1. monoclinic Li₇Mn₉Rh₇O₃₂ [Cm]: r2SCAN+U calculated density 5.17 g/cc, E_hull (compound itself excluded from the hull) 8 meV atom⁻¹
2. trigonal Na₂Mg₆(CO₃)₇ [P321]: HSE06 (remark: the crystal is unstable) ΔE for CO₂ release 1.01 eV per molecule
3. Be3P4 [P21]: the learned potential PET-MAD, at its own relaxed structure and not DFT's volume V after geometry optimisation with a machine-learned force field 16.10 Å³ per atom, formation energy ΔE_f with structures relaxed and evaluated by a machine-learned interatomic potential -0.286 eV per atom, formation energy with respect to competing phases, with relaxations and energies from the same ML interatomic potential 91 meV atom⁻¹
4. monoclinic YInTiO₅ [C2/m]: r2SCAN cell volume per atom 12.3 Å³ per atom